compound; space group; theory; number of electrons in occupied 3d states per Ni atom; barycentre of the filled part of the Ni 3d band referenced to the Fermi energy [eV]; number of electrons in occupied 5d states per Pt atom; barycentre of the filled part of the Pt 5d band referenced to the Fermi energy [eV]; number of electrons in occupied 3d states per Cu atom; barycentre of the filled part of the Cu 3d band referenced to the Fermi energy [eV]
NiPt4CuGa2; P4/mmm; r²SCAN; 8.8; -1.82; 9.1; -3.65; 9.7; -2.64